DFT results

[DFT-PBEsol] BaTi30Mo6N39 (P-31m): heat of formation = -1.64 eV/atom
[hybrid DFT (HSE06)] triclinic SrB7C2N4H3 (P1, triclinic): heat of formation = -0.76 eV/atom
[DFT (r2SCAN)] cubic BaAl3O(BO3)3 (P213, cubic): heat of formation = -2.98 eV/atom
[DFT (r2SCAN)] orthorhombic Mn3Pd (Pmmm, orthorhombic): heat of formation = -0.27 eV/atom
[r2SCAN+rVV10] rhombohedral Na2BaPb2TeSe3 (R3m, rhombohedral): heat of formation = -1.16 eV/atom
[LAK] Ba16Sr16Mg15SiP32 (Cm): heat of formation = -1.10 eV/atom
[DFT (r2SCAN)] monoclinic Pd2GeSi (P21/m, monoclinic): heat of formation = -0.47 eV/atom
[r2SCAN+rVV10] hexagonal BaGaSbO (P63mc, hexagonal): heat of formation = -1.68 eV/atom